Calculated properties

At the GW (G0W0@PBE) level, YAlN2 (P-6m2) shows a computed band gap of 1.02 eV.